DFT results

DFT-LDA gives HfTiAu₂ [C2/m, no. 12] (remark: doubtful: it includes the strain energy of another functional's geometry) a mixing energy relative to TiAu and HfAu in the Pmma structure of 5.338 meV atom⁻¹.